crystal	system	theory	remark	local s spin magnetization inside the PAW sphere [electrons]
low-density a-InGaZnO$_{4}$ (ρ = 5.53 g/cm³)	H atom (neighbours In at 2.11 Å (which has 5 O); nearest O at 1.98 and 2.65 Å) at interstitial H (charge 0; as H on metal; nearest metals In at 2.1 Å, In at 2.7 Å, In at 2.8 Å, Zn at 3.0 Å and In at 3.4 Å)	r²SCAN	a learned potential made the glass; this form is never the stable one in HSE06	0.256